First-principles data

* Pd2PtAu2 (C2/m): r2SCAN Pd magnetic moment 0.13 μB, Pt magnetic moment 0.18 μB
* MgCoSi (Pnma): r2SCAN Bader volume averaged over Mg sites 5.5 Å^3, Bader volume averaged over Co sites 16.5 Å^3, Bader volume averaged over Si sites 19.1 Å^3
* Ca2Ni6AlSi (R-3): r2SCAN main component Vzz of the EFG tensor at Si 4.76 ×10²¹ V/m², (Vxx − Vyy)/Vzz at the Si site 0.00
* Hf2Pd3 (Cmcm): r2SCAN E_form -0.77 eV/atom